Computed values

With LAK on r²SCAN geometries, we obtain for a Ga atom (neighbours O at 1.81, 1.84, 1.84 and 1.94 Å; nearest metal Ga at 2.71 Å; 2.72 Å from the defect) at an O vacancy (charge +2; the missing O was bonded to 2 Ga and 1 Zn; nearest metals Zn at 2.2 Å, In at 2.5 Å, Ga at 2.7 Å, Ga at 3.0 Å and Zn at 3.2 Å) in amorphous indium gallium zinc oxide with an atomic ratio of In:Ga:Zn = 2:3:1 (remark: such values missed their lab check; a learned potential made the glass) a NQCC C_Q for Ga-71 of 21.4 MHz and a quadrupolar asymmetry of 0.04.
Calculations on an interstitial Li atom neighboring a S-on-O substitution in baddeleyite-type hafnium oxide (charge +1, on the O site with 3 Hf at 2.04 to 2.14 Å, atom: Hf with 6 O at 2.03 to 2.41 Å, 1 S at 2.37 Å and 1 Li at 2.49 Å, 2.4 Å from the defect) with r²SCAN ΔSCF (remark: such values missed their lab check, which had only other elements; the frozen core may make Hf's shifts 10 to 20% too large) yield a Hf 4f core-level shift relative to the perfect crystal of -0.10 eV, an initial-state contribution to the Hf 4f core-level shift relative to the perfect crystal of 0.09 eV and a final-state relaxation contribution to the Hf 4f BE shift from the perfect-lattice value of -0.19 eV.